First-principles data

## FeIr2 (Immm), dilute Zr solute
DFT (r2SCAN) results
enthalpy of solution of Zr: -1.63 eV
solution energy of Zr at the solubility limit: 1.49 eV
volume change per Zr solute atom: 6.8 Å3

## karrooite (MgTi2O5) (Cmcm)
GW (G₀W₀@r2SCAN) results
calculated Eg: 4.94 eV
measured: band gap = 3.6 eV (298 K)

## MnF2 (manganese difluoride) (Pbcn)
r2SCAN+U results
theoretical density: 3.99 g/cm^3
energy relative to competing phases: -210 meV atom⁻¹
measured: density = 3.99 g/cm³ (orthorhombic high-pressure phase (II), X-ray density, X-ray diffraction)

## NaIrB (Fmmm)
DFT (r2SCAN) results
heat of formation: -0.29 eV/atom